Computed values

Within LDA, In4Al2NSbAs4 in Pm (+0.5% uniaxial strain along [100]) is found to have an E_strained − E_unstrained of 0.147 meV per atom and a uniaxial stress σ (positive in tension) of 0.420 GPa.

Within rVV10, tetragonal Co2CrSe4 in P-42m, #111 (on the lattice of Co2CrS4) is found to have a magnetic moment of 0.26 μ_B/atom.

Within SG4, cubic Hf3Zn in Pm-3m, #221 is found to have a formation energy of -0.09 eV atom⁻¹.

Within HSE06, orthorhombic LaBiAl2O6 in Imm2, #44 (+1.5% uniaxial strain along [100]) is found to have a softest optical mode frequency at q = 0 (negative if unstable) of 38.36 cm^-1.